First-principles data

crystal	case	method	remark	result
RuH(PF2)2(PF3)2 adsorbed on Ru(0001)	-	r2SCAN+rVV10//rev-vdW-DF2	the same calculation in rev-vdW-DF2 missed its lab check; a bond is so stretched that an adsorbate may be little more than its pieces; some starts fell apart, so it may be short-lived	formation energy taking Ru(s), HF(g), PH3(g) and H2(g) as the reference states -12.45 eV
CH3CH2O(ads) on F-precovered Ir(111) with an F areal density of 11.6 × 10^14 cm⁻²	1.03 nm² cell	r2SCAN+rVV10//rev-vdW-DF2	the same calculation in rev-vdW-DF2 missed its lab check on clean surfaces	formation energy relative to CH4(g), H2O(g) and H2(g) 0.67 eV; change in adsorption energy relative to the clean surface (positive = weaker binding) -0.81 eV
interstitial O near the a-HfO2/a-InGaZnO4 interface	0.5 Å into the amorphous HfO2 from interface 1, bonded to 1 Hf + 1 O + 1 Zn at charge 0, bonded to 1 Hf + 1 In + 1 Zn at charge -2, Fermi level at the VBM of amorphous InGaZnO4, against O2 molecules	HISS	one site in one model; not checked against measurements	ΔEf, charge state 0 0.37 eV
N_O in a-InGaZnO4 (cooling rate 270 K/ps)	at an O site originally bonded to Ga at 1.84 Å, Zn at 1.98 Å, Zn at 2.15 Å, In at 2.20 Å, Fermi level at the conduction band minimum, against ½N2 and ½O2	hybrid DFT (HSE06)	a learned potential made the glass; not checked against measurements, and a related check on crystals missed; a single hole may be bound too weakly; one site in one model	ΔEf (charge 0) 4.73 eV
interstitial N2 in amorphous In-Zn-O (In:Zn = 5:1)	at a site beside a void where it rests at charge 0 as an N2 molecule, with N bonded to In at 2.63 Å, and N bonded to In at 2.62 Å, Fermi level at the conduction band minimum, against N2 gas	DFT (r2SCAN)	a learned potential made the glass; not checked against measurements; without dispersion; one site in one model	ΔEf (charge 0) 1.48 eV
MoBr adsorbed on the Mo(321) surface	-	r2SCAN+rVV10//rev-vdW-DF2	the same calculation in rev-vdW-DF2 missed its lab check; some starts fell apart, so it may be short-lived	reaction energy of formation from solid molybdenum, gaseous HBr and gaseous H2 -2.22 eV
interstitial F in amorphous In-Ga-Zn oxide (In:Ga:Zn = 1:3:2)	at a site where it rests at charge -1 as a fluoride ion, with F bonded to Zn at 1.97 Å, Zn at 2.03 Å, Zn at 2.15 Å, Fermi level at the conduction band minimum, against ½F2	DFT (r2SCAN)	a learned potential made the glass; not checked against measurements; one site in one model	ΔEf (charge -1) -3.17 eV
a-In-Ga-Zn-O (In:Ga:Zn = 1:2:1) containing an O_i defect	at a site where it rests at charge 0 as a peroxide ion, with O bonded to Ga at 1.91 Å, Ga at 2.11 Å, and O bonded to Ga at 1.95 Å, Zn at 2.03 Å, Fermi level at the conduction band minimum, against ½O2	HSE06 (relaxed in HSE06)	a learned potential made the glass; not checked against measurements, and a related check on crystals missed; one site in one model	ΔEf (charge 0) 0.74 eV
CH3N(CH2)NH2 adsorbed on Rh(111)	-	RPBE//rev-vdW-DF2	the same calculation in rev-vdW-DF2 missed its lab check	formation energy relative to CH4(g), NH3(g) and H2(g) 3.82 eV
an O vacancy near the interface of SiO2 on Si(110)	5.5 Å into the amorphous SiO2 from interface 2, at a site bonded to 2 Si, Fermi level at the VBM of Si, against O2 molecules	DFT (r2SCAN)	one site in one model; not checked against measurements	ΔEf, charge state +1 7.94 eV; ΔEf, charge state 0 6.15 eV
CH3C(CH2)NC adsorbed on Ni/Si-terminated NiSi(111) precovered with 13.0 Si per nm²	1.16 nm² cell	r2SCAN+rVV10//rev-vdW-DF2	the same calculation in rev-vdW-DF2 missed its lab check on clean surfaces; the surface itself rearranges	formation energy relative to CH4(g), NH3(g) and H2(g) 5.34 eV; change in adsorption energy relative to the clean surface (positive = weaker binding) 1.07 eV
CH2OH adsorbed on the Si-terminated (112) surface of tetragonal WSi2	-	r2SCAN+rVV10//rev-vdW-DF2	the same calculation in rev-vdW-DF2 missed its lab check	formation energy relative to CH4(g), H2O(g) and H2(g) 0.61 eV
CH3CH adsorbed on Al-terminated Al3Ti(110)	-	r2SCAN+rVV10//rev-vdW-DF2	the same calculation in rev-vdW-DF2 missed its lab check	formation energy relative to CH4(g) and H2(g) 1.78 eV
Cl on O's site in amorphous In-Ga-Zn oxide (In:Ga:Zn = 3:2:1)	at an O site originally bonded to Ga at 1.84 Å, In at 2.08 Å, In at 2.11 Å, Fermi level at the conduction band minimum, against ½Cl2 and ½O2	DD-PBE0	a learned potential made the glass; not checked against measurements; one site in one model	ΔEf (charge +1) 2.19 eV
atomic H adsorbed on Mo/N-terminated β-Mo2N(001)	-	RPBE//rev-vdW-DF2	the same calculation in rev-vdW-DF2 missed its lab check	energy of formation from H2(g) -0.29 eV
Cl at an interstitial site in amorphous In-Ga oxide (In:Ga = 1:1 at. ratio)	at a site where it rests at charge -1 as a chloride ion, with Cl bonded to Ga at 2.52 Å, In at 2.70 Å, In at 2.80 Å, Fermi level at the conduction band minimum, against ½Cl2	DD-PBE0	a learned potential made the glass; not checked against measurements; one site in one model	ΔEf (charge -1) 0.12 eV
SiF2N(CH3)2(ads) on CoSi2(111) with Si termination	-	rev-vdW-DF2	this method missed its lab check	formation energy relative to CH4(g), NH3(g), SiH4(g), HF(g) and H2(g) -2.73 eV
SiBrCl(ads) on TaSi2(10-12) with Si termination	-	optB88-vdW//rev-vdW-DF2	the same calculation in rev-vdW-DF2 missed its lab check	formation energy (gas-phase reference states: HCl, SiH4, HBr, H2) -2.25 eV
Cl on O's site in amorphous In-Ga-Zn oxide (In:Ga:Zn = 5:1:6)	at an O site originally bonded to Ga at 1.84 Å, In at 2.06 Å, In at 2.16 Å, Fermi level at the conduction band minimum, against ½Cl2 and ½O2	hybrid DFT (HSE06)	a learned potential made the glass; not checked against measurements; one site in one model	ΔEf (charge +1) 1.88 eV
interstitial F in amorphous Ga-Zn oxide (Ga:Zn = 1:1)	at a site where it rests at charge -1 as a fluoride ion, with F bonded to Zn at 1.96 Å, Zn at 2.09 Å, Fermi level at the conduction band minimum, against ½F2	HISS	a learned potential made the glass; not checked against measurements; one site in one model	ΔEf (charge -1) -4.06 eV
Al(N(CH3)2)2* on Al/Ir-terminated IrAl(110)	-	r2SCAN+rVV10//rev-vdW-DF2	the same calculation in rev-vdW-DF2 missed its lab check	formation energy taking Al(s), CH4(g), NH3(g) and H2(g) as the reference states 0.76 eV
Sc(CH3C(O)CHC(CH2)O)(acac) adsorbed on Al/Sc-terminated Al3Sc(111)	acac: acetylacetonate	optB88-vdW//rev-vdW-DF2	the same calculation in rev-vdW-DF2 missed its lab check	formation energy taking Sc(s), CH4(g), H2O(g) and H2(g) as the reference states 3.98 eV
Ir(CH2CHCH2)(CO) on the silicon-terminated IrSi(011) surface, Miller index referred to axes b < a < c	-	r2SCAN+rVV10//rev-vdW-DF2	the same calculation in rev-vdW-DF2 missed its lab check	formation energy taking Ir(s), CH4(g), H2O(g) and H2(g) as the reference states 3.68 eV